First-principles data

[PET-OMat-S (machine-learned potential)] EuCu4Sn2 (I4/mcm): bulk modulus = 79 GPa
[SevenNet-0 (machine-learned potential)] Nb2Co2In (P4/mbm), +1.5% uniaxial strain parallel to [100]: strain energy per atom = 1.129 meV/atom, σ (uniaxial, tension positive) = 1.399 GPa
[DFT-PBEsol] Ba2LaTaO6 (R-3), +1.5% [1-100] uniaxial strain, lateral dimensions fixed (remark: doubtful): effective mass of electrons = 0.82 m_0
[hybrid DFT (HSE06)] Nb6FePd (Pm-3): formation energy from the elements = 0.1 eV per atom
[hybrid DFT (HSE06)] CaYSe2 (R-3m): theoretical band gap Eg = 0.0 eV
[PET-OMat-S (machine-learned potential)] Ba2Hf13O22 (Cmce): cell volume per atom = 13 Å³ per atom
[DFT-PBEsol] Fe2CoB2 (Immm), at 15 GPa: d_max from Fe to its first coordination shell = 2.682 Å, volume change = -4.818 %
[TASK] Zr3Pt2NiSi3 (P3m1), at the lattice parameters of Ti3Pt2NiSi3: effective mass of electrons = 1.09 m_0
[SevenNet-0 (machine-learned potential)] Ir4CoAl5 (P4/mmm), (001)-plane biaxial strain: +2.4%, cell clamped out of plane: strain energy per atom = 18.12 meV/atom, average in-plane normal stress (+ tensile, − compressive) = 8.619 GPa
[hybrid DFT (HSE06)] Zr2NbRh2 (Immm), at the lattice parameters of Zr2NbCo2: Debye temperature ΘD from the average sound velocity = 321.7 K
[DFT-PBEsol] Ni3Co4Ga (P4/mmm): calculated density = 9.317 g/cm³, average nearest-neighbor distance ⟨dNN⟩ = 2.408 Å, a-axis length = 4.874 Å, c-axis lattice parameter = 3.612 Å, average of the 8 shortest interatomic distances from the Ni site = 2.462 Å
[DFT (r2SCAN)] δ-WN (P-6m2): average DOS within approximately ±0.2 eV of the Fermi level = 0.493 states/eV per atom, average vF = 7.317 10⁵ m/s
[PET-OMat-S (machine-learned potential)] ZnPd2In (Fm-3m): cell volume per atom = 16 Å³ per atom
[vdW-DF-cx] Na6AsPS8 (Pm), +1% uniaxial strain parallel to [001] (remark: doubtful): hole eff. mass (directional harmonic avg.) = 4.716 m_0
[hybrid DFT (HSE06)] In3Sn4 (C2/m) (remark: doubtful: it includes the strain energy of another functional's geometry): formation energy from the elements = 0.1 eV per atom
[MACE-MPA-0 (machine-learned potential)] FeRh4ZnIn2 (P4/mmm): GH = 56.44 GPa, Young's modulus (Voigt–Reuss–Hill average) = 151.8 GPa, elastic modulus C11 = 261.3 GPa, elastic modulus C12 = 82.91 GPa, elastic modulus C13 = 144.2 GPa, elastic modulus C33 = 199.2 GPa